{"compound": "HfCrN₂", "space_group": "P3̄m1, trigonal", "method": "WC", "calculated band gap E_g [eV]": 0.0}
{"compound": "CdGeAs₂", "space_group": "Fdd2, orthorhombic", "measured": "CdGeAs2 (chalcopyrite, I-42d): band gap 0.55 eV", "method": "DFT-HSE06", "calculated band gap E_g [eV]": 0.5}
{"compound": "ZrVS₄", "system": "two-dimensional structure", "method": "r²SCAN+rVV10", "calculated band gap E_g [eV]": 0.0}
{"compound": "CaRu2Ge2", "space_group": "I4/mmm", "method": "DFT-PBE", "calculated band gap E_g [eV]": 0.0}